Relaxed structures from a DFT study of Ga on W's site at the 1/2⟨111⟩ 71° mixed dislocation in W (Im-3m)

They can include metastable forms and reference structures, such as a clean host or a free molecule. Learned potentials proposed many of the starting structures, and made any amorphous part.

The defect in the dipole's cell (GaW608), relaxed in PBEsol with the first 414 atoms held:
609
Lattice="37.532 0 -0.4553 1.2473 31.2353 0.4388 0 0 8.1959" pbc="T T T"
W 36.922 8.81 -0.157
W 33.022 10.916 -0.154
W 36.726 13.341 -0.213
W 25.342 1.913 -0.13
W 33.29 2.059 -0.055
W 29.279 4.149 -0.1
W 21.42 4.219 -0.142
W 37.208 4.397 -0.07
W 25.363 6.362 -0.116
W 33.159 6.452 -0.11
W 17.566 6.561 -0.118
W 29.231 8.595 -0.12
W 21.526 8.669 -0.101
W 25.385 10.83 -0.106
W 17.797 11.057 -0.054
W 37.399 0.061 0.01
W 13.908 8.953 -0.039
W 6.756 9.249 0.12
W 10.371 11.446 0.058
W 6.653 13.708 0.131
W 2.994 11.273 0.212
W 3.523 6.744 0.343
W 3.838 2.419 0.469
W 7.911 0.322 0.568
W 7.907 4.784 0.565
W 15.943 0.062 0.672
W 20.04 2.066 0.737
W 11.978 2.424 0.666
W 35.546 11.012 0.735
W 27.98 1.911 0.811
W 24.043 4.155 0.781
W 31.907 4.207 0.823
W 16.131 4.413 0.751
W 27.957 6.356 0.797
W 20.171 6.474 0.792
W 35.771 6.537 0.798
W 12.288 6.76 0.789
W 24.091 8.611 0.802
W 31.803 8.641 0.783
W 16.423 8.842 0.838
W 27.934 10.818 0.79
W 20.313 10.959 0.836
W 35.968 2.169 0.872
W 12.826 11.303 0.92
W 16.62 13.393 0.892
W 9.076 9.259 1.008
W 9.16 13.718 0.997
W 12.926 15.843 0.955
W 9.161 18.182 1.005
W 5.337 20.39 1.029
W 12.977 20.359 0.983
W 1.452 22.523 1.033
W 9.16 22.655 1.008
W 13.052 24.835 1.013
W 5.264 24.85 1.003
W 1.271 26.945 0.972
W 9.16 27.111 1.008
W 5.193 29.272 0.968
W 13.122 29.267 1.047
W 5.451 11.428 1.072
W 1.678 13.475 1.123
W 5.385 15.907 1.051
W 1.591 18.018 1.079
W 1.912 8.925 1.174
W 2.36 4.516 1.311
W 6.277 6.861 1.318
W 33.258 31.059 1.315
W 2.561 0.18 1.399
W 6.558 2.53 1.437
W 37.383 29.07 1.386
W 10.575 0.283 1.526
W 37.806 20.226 1.523
W 37.581 24.701 1.46
W 14.682 2.297 1.61
W 10.719 4.663 1.593
W 34.229 13.221 1.635
W 37.92 15.684 1.569
W 22.698 1.971 1.667
W 30.627 1.967 1.747
W 26.66 4.128 1.707
W 18.784 4.309 1.671
W 34.549 4.293 1.742
W 22.768 6.404 1.702
W 30.556 6.389 1.712
W 14.949 6.658 1.708
W 26.66 8.584 1.707
W 18.968 8.748 1.732
W 34.368 8.715 1.682
W 30.483 10.849 1.685
W 22.843 10.88 1.731
W 11.452 9.096 1.848
W 15.3 11.17 1.795
W 19.111 13.28 1.779
W 15.421 15.735 1.838
W 7.911 11.514 1.931
W 11.654 13.638 1.864
W 7.902 15.95 1.929
W 11.69 18.141 1.892
W 15.507 20.279 1.878
W 7.886 20.421 1.924
W 4.017 22.598 1.932
W 11.729 22.629 1.912
W 15.649 24.765 1.923
W 7.863 24.883 1.917
W 3.912 27.032 1.891
W 11.777 27.084 1.933
W 7.839 29.327 1.903
W 4.376 9.074 2.019
W 4.16 13.613 1.998
W 4.102 18.114 1.963
W 15.78 29.173 1.978
W 19.877 31.177 2.043
W 0.517 11.131 2.072
W 0.861 6.637 2.158
W 35.952 31.177 2.249
W 5.245 0.282 2.342
W 1.129 2.289 2.257
W 5.096 4.655 2.27
W 9.261 2.533 2.429
W 13.256 0.18 2.469
W 17.369 2.176 2.541
W 9.531 6.867 2.54
W 36.726 13.341 2.519
W 25.342 1.913 2.602
W 29.279 4.149 2.632
W 21.42 4.219 2.59
W 13.451 4.529 2.555
W 25.363 6.362 2.616
W 33.159 6.452 2.622
W 17.566 6.561 2.614
W 29.231 8.595 2.612
W 21.526 8.669 2.631
W 36.922 8.81 2.575
W 25.385 10.83 2.626
W 33.022 10.916 2.578
W 37.399 0.061 2.742
W 33.29 2.059 2.677
W 37.208 4.397 2.662
W 13.908 8.953 2.693
W 17.797 11.057 2.678
W 14.137 13.515 2.74
W 10.371 11.446 2.79
W 10.42 15.925 2.807
W 14.206 18.062 2.78
W 6.628 18.173 2.849
W 10.435 20.409 2.82
W 6.588 22.644 2.835
W 14.294 22.57 2.815
W 2.66 24.786 2.824
W 10.456 24.877 2.831
W 6.541 27.09 2.815
W 2.529 29.18 2.769
W 10.478 29.326 2.844
W 6.756 9.249 2.852
W 2.994 11.273 2.944
W 6.653 13.708 2.863
W 2.88 15.809 2.904
W 2.798 20.323 2.869
W 14.401 27.02 2.856
W 3.523 6.744 3.075
W 3.838 2.419 3.201
W 7.911 0.322 3.3
W 7.907 4.784 3.297
W 15.943 0.062 3.404
W 11.978 2.424 3.398
W 27.98 1.911 3.543
W 20.04 2.066 3.469
W 24.043 4.155 3.513
W 16.131 4.413 3.483
W 27.957 6.356 3.529
W 20.171 6.474 3.524
W 35.771 6.537 3.53
W 12.288 6.76 3.521
W 24.091 8.611 3.534
W 31.803 8.641 3.515
W 27.934 10.818 3.522
W 35.546 11.012 3.467
W 35.968 2.169 3.604
W 31.907 4.207 3.555
W 16.423 8.842 3.57
W 20.313 10.959 3.568
W 16.62 13.393 3.624
W 9.076 9.259 3.741
W 12.826 11.303 3.652
W 9.16 13.718 3.729
W 12.926 15.843 3.687
W 9.161 18.182 3.737
W 12.977 20.359 3.715
W 9.16 22.655 3.74
W 13.052 24.835 3.745
W 5.264 24.85 3.735
W 1.271 26.945 3.704
W 9.16 27.111 3.74
W 5.193 29.272 3.7
W 5.451 11.428 3.804
W 5.385 15.907 3.783
W 1.591 18.018 3.811
W 5.337 20.39 3.761
W 1.452 22.523 3.765
W 13.122 29.267 3.779
W 1.912 8.925 3.906
W 1.678 13.475 3.855
W 2.36 4.516 4.043
W 6.277 6.861 4.05
W 33.258 31.059 4.047
W 2.561 0.18 4.131
W 37.383 29.07 4.118
W 6.558 2.53 4.169
W 37.581 24.701 4.192
W 10.576 0.283 4.258
W 14.682 2.297 4.342
W 10.719 4.663 4.325
W 37.92 15.684 4.301
W 37.806 20.226 4.255
W 22.698 1.971 4.399
W 26.66 4.128 4.439
W 18.784 4.309 4.403
W 22.768 6.404 4.434
W 30.556 6.389 4.444
W 14.949 6.658 4.44
W 26.66 8.584 4.439
W 34.368 8.715 4.414
W 30.483 10.849 4.417
W 34.229 13.221 4.367
W 30.627 1.967 4.479
W 34.549 4.293 4.474
W 18.968 8.748 4.464
W 22.843 10.88 4.463
W 15.3 11.17 4.526
W 19.111 13.28 4.511
W 11.452 9.096 4.58
W 11.655 13.638 4.596
W 15.421 15.735 4.57
W 11.69 18.141 4.624
W 15.507 20.279 4.61
W 11.729 22.629 4.644
W 7.863 24.883 4.649
W 3.912 27.032 4.623
W 7.839 29.327 4.635
W 7.911 11.514 4.663
W 4.16 13.613 4.73
W 7.902 15.95 4.661
W 4.102 18.114 4.695
W 7.886 20.421 4.656
W 4.017 22.598 4.664
W 15.649 24.765 4.655
W 11.777 27.084 4.665
W 15.78 29.173 4.71
W 4.376 9.074 4.751
W 0.517 11.131 4.804
W 19.877 31.177 4.775
W 0.861 6.637 4.89
W 1.129 2.289 4.989
W 5.096 4.655 5.002
W 35.952 31.177 4.981
W 5.245 0.282 5.074
W 13.256 0.18 5.201
W 9.261 2.533 5.161
W 25.342 1.913 5.334
W 17.369 2.176 5.273
W 21.42 4.219 5.322
W 13.451 4.529 5.287
W 25.363 6.362 5.348
W 17.566 6.561 5.346
W 9.53 6.866 5.272
W 29.231 8.595 5.344
W 36.922 8.81 5.307
W 33.022 10.916 5.31
W 36.726 13.341 5.251
W 33.29 2.059 5.409
W 29.279 4.149 5.364
W 37.207 4.397 5.394
W 33.159 6.452 5.354
W 21.526 8.669 5.363
W 13.908 8.953 5.425
W 25.385 10.83 5.358
W 17.797 11.057 5.41
W 37.399 0.061 5.474
W 10.371 11.446 5.522
W 14.137 13.515 5.472
W 10.42 15.925 5.539
W 14.206 18.062 5.511
W 14.294 22.57 5.547
W 6.541 27.09 5.547
W 2.529 29.18 5.501
W 6.756 9.249 5.584
W 6.653 13.708 5.595
W 2.88 15.809 5.636
W 6.628 18.173 5.581
W 2.798 20.323 5.601
W 10.435 20.409 5.552
W 6.588 22.644 5.567
W 2.66 24.786 5.556
W 10.456 24.877 5.563
W 14.401 27.02 5.588
W 10.478 29.326 5.576
W 2.994 11.273 5.676
W 3.523 6.744 5.807
W 3.838 2.419 5.933
W 7.911 0.322 6.032
W 7.907 4.784 6.029
W 15.943 0.062 6.136
W 11.978 2.424 6.13
W 20.04 2.066 6.201
W 24.043 4.155 6.245
W 16.131 4.413 6.215
W 31.803 8.641 6.246
W 35.546 11.012 6.199
W 27.98 1.911 6.275
W 35.968 2.169 6.336
W 31.907 4.207 6.287
W 27.957 6.356 6.261
W 20.171 6.474 6.256
W 35.771 6.537 6.262
W 12.288 6.76 6.253
W 24.091 8.611 6.266
W 16.423 8.842 6.302
W 27.934 10.818 6.254
W 20.313 10.959 6.3
W 12.826 11.303 6.384
W 16.62 13.393 6.356
W 12.926 15.843 6.419
W 12.977 20.359 6.447
W 1.271 26.945 6.436
W 5.193 29.272 6.432
W 9.076 9.26 6.472
W 5.451 11.428 6.536
W 9.16 13.718 6.46
W 5.385 15.907 6.515
W 1.591 18.018 6.543
W 9.161 18.182 6.469
W 5.337 20.39 6.493
W 1.452 22.523 6.497
W 9.16 22.655 6.472
W 13.052 24.835 6.477
W 5.264 24.85 6.467
W 9.16 27.111 6.472
W 13.122 29.267 6.511
W 1.912 8.925 6.638
W 1.678 13.475 6.587
W 2.36 4.516 6.775
W 6.277 6.861 6.782
W 33.258 31.059 6.779
W 2.561 0.18 6.863
W 6.558 2.53 6.901
W 37.581 24.701 6.924
W 37.383 29.07 6.85
W 10.575 0.283 6.99
W 37.92 15.684 7.033
W 37.806 20.226 6.987
W 22.698 1.971 7.132
W 14.682 2.297 7.074
W 18.784 4.309 7.135
W 10.719 4.663 7.057
W 34.368 8.715 7.146
W 30.483 10.849 7.149
W 34.229 13.221 7.099
W 30.627 1.967 7.211
W 26.66 4.128 7.171
W 34.549 4.293 7.206
W 22.768 6.404 7.166
W 30.556 6.389 7.176
W 14.949 6.658 7.172
W 26.66 8.584 7.171
W 18.968 8.748 7.196
W 22.843 10.88 7.195
W 19.111 13.28 7.243
W 11.452 9.096 7.312
W 15.3 11.17 7.259
W 11.654 13.638 7.328
W 15.421 15.735 7.302
W 15.507 20.279 7.342
W 7.911 11.514 7.395
W 7.902 15.95 7.393
W 4.102 18.114 7.427
W 11.69 18.141 7.356
W 7.886 20.421 7.388
W 4.017 22.598 7.396
W 11.729 22.629 7.376
W 15.649 24.765 7.387
W 7.863 24.883 7.381
W 3.912 27.032 7.355
W 11.777 27.084 7.397
W 15.78 29.173 7.442
W 7.839 29.327 7.367
W 4.376 9.074 7.483
W 0.517 11.131 7.536
W 4.16 13.613 7.462
W 19.877 31.177 7.507
W 0.861 6.637 7.622
W 1.129 2.289 7.721
W 5.096 4.655 7.734
W 35.952 31.177 7.713
W 5.245 0.282 7.806
W 13.256 0.18 7.933
W 9.261 2.532 7.893
W 17.369 2.176 8.005
W 13.451 4.529 8.019
W 9.531 6.866 8.004
W 14.137 13.515 8.204
W 14.206 18.062 8.244
W 2.529 29.18 8.234
W 10.42 15.925 8.271
W 6.628 18.173 8.313
W 2.798 20.323 8.333
W 10.435 20.409 8.284
W 6.588 22.644 8.299
W 14.294 22.57 8.279
W 2.66 24.786 8.288
W 10.456 24.877 8.295
W 14.401 27.02 8.32
W 6.541 27.09 8.279
W 10.478 29.326 8.308
W 2.88 15.809 8.368
W 29.192 13.068 -0.136
W 21.614 13.176 -0.067
W 26.358 24.347 0.205
W 22.383 26.7 0.159
W 22.567 31.055 0.245
W 26.563 28.699 0.289
W 30.575 30.957 0.373
W 30.728 26.588 0.451
W 34.692 28.95 0.457
W 35.299 20.111 0.642
W 34.959 24.602 0.556
W 31.718 13.127 0.75
W 35.431 15.556 0.688
W 31.657 17.635 0.716
W 31.42 22.175 0.69
W 24.13 13.097 0.821
W 27.919 15.29 0.785
W 24.166 17.599 0.845
W 27.893 19.738 0.774
W 24.386 22.125 0.839
W 20.399 15.503 0.875
W 16.709 17.96 0.934
W 20.522 20.069 0.916
W 16.853 22.492 0.981
W 20.883 24.578 1.003
W 17.04 26.93 1.043
W 25.115 26.562 1.123
W 21.145 28.938 1.106
W 25.246 30.954 1.19
W 29.264 28.71 1.281
W 29.522 24.379 1.402
W 33.46 26.723 1.404
W 33.898 22.317 1.54
W 34.138 17.769 1.591
W 30.36 19.821 1.64
W 26.659 13.059 1.709
W 30.434 15.337 1.662
W 26.662 17.521 1.716
W 26.738 21.987 1.679
W 22.893 15.394 1.759
W 19.201 17.846 1.821
W 22.991 19.931 1.789
W 19.4 22.397 1.872
W 23.545 24.472 1.927
W 19.696 26.823 1.963
W 23.85 28.806 2.052
W 27.909 30.916 2.148
W 27.917 26.458 2.156
W 31.982 28.821 2.247
W 36.144 26.841 2.33
W 36.426 22.428 2.415
W 32.295 24.493 2.374
W 32.939 15.434 2.54
W 36.625 17.899 2.472
W 32.816 19.975 2.501
W 29.192 13.066 2.596
W 25.398 15.315 2.636
W 29.161 17.542 2.578
W 25.444 19.787 2.65
W 29.044 21.985 2.601
W 21.614 13.177 2.666
W 17.91 15.62 2.723
W 21.686 17.722 2.701
W 21.921 22.283 2.742
W 18.023 20.182 2.766
W 18.258 24.679 2.829
W 26.315 24.379 2.931
W 22.383 26.702 2.893
W 18.455 29.061 2.905
W 26.562 28.704 3.022
W 22.568 31.055 2.977
W 30.575 30.958 3.105
W 30.723 26.581 3.179
W 34.692 28.95 3.189
W 34.958 24.603 3.289
W 35.431 15.556 3.421
W 31.654 17.633 3.449
W 35.3 20.109 3.375
W 31.419 22.173 3.431
W 31.717 13.127 3.482
W 27.92 15.291 3.518
W 27.904 19.725 3.515
W 24.131 13.097 3.554
W 20.398 15.504 3.608
W 24.169 17.606 3.581
W 20.521 20.071 3.65
W 24.362 22.13 3.577
W 16.709 17.96 3.667
W 16.855 22.491 3.714
W 20.881 24.577 3.737
W 17.039 26.929 3.775
W 21.144 28.938 3.838
W 25.121 26.561 3.866
W 25.247 30.954 3.922
W 29.263 28.708 4.012
W 29.54 24.377 4.138
W 33.461 26.724 4.136
W 34.137 17.768 4.322
W 33.9 22.315 4.27
W 26.659 13.058 4.44
W 30.435 15.334 4.393
W 26.659 17.518 4.445
W 30.359 19.822 4.376
W 26.723 21.967 4.41
W 22.894 15.394 4.489
W 22.991 19.93 4.519
W 19.201 17.847 4.552
W 19.398 22.396 4.603
W 23.549 24.471 4.659
W 19.696 26.824 4.695
W 23.849 28.807 4.785
W 27.921 26.45 4.893
W 27.91 30.915 4.88
W 31.982 28.822 4.977
W 36.427 22.429 5.148
W 32.299 24.496 5.104
W 36.145 26.841 5.062
W 36.625 17.898 5.204
W 32.815 19.974 5.234
W 29.192 13.067 5.328
W 32.939 15.434 5.273
W 29.162 17.536 5.314
W 21.614 13.178 5.398
W 25.4 15.314 5.369
W 21.683 17.723 5.435
W 25.453 19.802 5.397
W 29.015 22.002 5.355
W 17.91 15.62 5.455
W 18.023 20.183 5.499
W 21.918 22.283 5.48
W 18.258 24.678 5.563
W 22.385 26.7 5.626
W 18.454 29.061 5.637
W 26.339 24.319 5.665
W 22.567 31.056 5.711
W 26.563 28.701 5.754
W 30.575 30.958 5.837
W 30.735 26.591 5.908
W 34.692 28.951 5.921
W 34.958 24.601 6.021
W 35.298 20.11 6.106
W 31.718 13.126 6.215
W 27.919 15.29 6.248
W 35.431 15.556 6.153
W 31.654 17.637 6.181
W 27.905 19.72 6.249
W 31.42 22.175 6.154
W 24.13 13.098 6.286
W 20.399 15.504 6.339
W 24.164 17.597 6.307
W 24.368 22.138 6.313
W 16.709 17.96 6.398
W 20.522 20.07 6.38
W 16.853 22.491 6.446
W 20.88 24.578 6.468
W 17.039 26.929 6.507
W 25.125 26.552 6.592
W 21.144 28.938 6.569
W 29.263 28.708 6.745
W 25.247 30.954 6.654
W 29.585 24.391 6.866
W 33.463 26.725 6.868
W 33.896 22.317 7.003
W 30.434 15.337 7.124
W 34.138 17.769 7.055
W 30.357 19.827 7.111
Ga 26.73 21.986 7.121
W 26.659 13.058 7.173
W 22.894 15.396 7.223
W 26.659 17.517 7.18
W 19.201 17.847 7.284
W 22.993 19.932 7.251
W 19.402 22.397 7.336
W 23.554 24.468 7.391
W 19.697 26.824 7.427
W 23.851 28.806 7.515
W 27.929 26.452 7.617
W 27.909 30.916 7.612
W 31.983 28.822 7.711
W 32.3 24.496 7.841
W 36.145 26.841 7.794
W 36.625 17.899 7.936
W 36.427 22.428 7.879
W 32.938 15.434 8.004
W 29.165 17.535 8.047
W 32.815 19.975 7.966
W 25.4 15.314 8.102
W 25.442 19.785 8.116
W 29.031 22.018 8.064
W 17.91 15.62 8.187
W 21.684 17.723 8.166
W 18.024 20.183 8.23
W 21.916 22.283 8.212
W 18.258 24.678 8.294
W 18.454 29.062 8.37
